Q: What does HSE06 give for Li2CaThTe4 [P2/m]?
A: The CBM effective mass is 0.47 m₀.